First-principles data

[GGA-PBEsol] Mg2HgSSe2 [P3m1, #156]: effective mass of electrons = 0.09 m_0
[optB88-vdW] Sr2Ca4TeSe5 [C2/m, #12] (remark: doubtful): effective mass of electrons = 0.38 m_0